At the TASK level, vacant Ga site near the interface of pseudomorphic Al0.25Ga0.75N on GaN(0001) (3.5 Å into the Al0.25Ga0.75N from interface 2, the N face, (000-1), of GaN against Al0.25Ga0.75N, at a site bonded to 4 N) (remark: one site in one model; shallow levels aren't counted) shows a most stable defect charge state with the Fermi energy at the valence-band maximum of GaN of 0.00 e and a most stable defect charge when the Fermi energy is at the bottom of the GaN conduction band of -3 e.